First-principles data

formula  space group  case  functional  remark  energy relative to the Cm ordering with 100% unlike pairs [meV/atom]
CsIBr  C2/m  C2/m order with 50% unlike pairs  HISS  doubtful: it includes the strain energy of another functional's geometry  -52.11
triclinic Ag3AuZn  P1, No. 1  -  hybrid DFT (HSE06)  doubtful: it includes the strain energy of another functional's geometry  15.00
triclinic CGeSi4Sn2  P1, No. 1  Cm order with 33% unlike pairs  HISS  doubtful: it includes the strain energy of another functional's geometry  18.55